DFT results

compound  symmetry  system  method  remark  result
PbZn2SeTe2  Cm  -  PBEsol  without LO-TO splitting  ω_max(Γ) 220 cm^-1
ordered Hg0.25Cd0.75Se0.25Te0.75  P3m1  -  LDA  -  stiffness matrix element C44 12.23 GPa; Poisson's ratio (Hill) 0.362; polycrystalline longitudinal elastic wave velocity vl 3.202 km/s; transverse wave speed cT in a polycrystalline solid 1.490 km/s; θD^el 157.2 K
SnSb2Te4  R-3m  -  HSE06  -  theoretical minimum direct energy gap 0.535 eV
ordered CdSe0.2Te0.8  R3m  (0001) biaxial strain, ε∥ = -3%, ε⊥ = 0  PBEsol  without LO-TO splitting  ω_max(Γ) 198 cm^-1
Mg2Sc2Cu  I4/mmm  -  LDA  without LO-TO splitting  ω_max(Γ) 272 cm^-1
Sr2Au2AsPO8  Amm2  -  r2SCAN  -  formation energy -1.9 eV atom⁻¹
RbK2TeH  P4/mmm  -  MACE-MPA-0 (machine-learned potential)  without LO-TO splitting  ω_max(Γ) 780 cm^-1
HfNi4Au  F-43m  -  r2SCAN  -  formation energy -0.4 eV atom⁻¹